Computed values

Task: estimate the r2SCAN result for NiFeTa2Ge2 (I-42d, no. 122).
Answer: ΔE vs. competing phases -5 meV/atom

Q: What does HSE06 give for LiSc2Ti2N5 (P-1)?
A: The ΔE vs. competing phases is 24 meV/atom.

Task: estimate the r2SCAN result for Al2Si2O7 (P-31m).
Answer: ΔE vs. competing phases 24 meV/atom

Task: estimate the r2SCAN+rVV10 result for CuSc2Si (I4_1md, no. 109).
Answer: ΔE vs. competing phases 39 meV/atom and total density of states (TDOS) at E_F 0.56 per eV per atom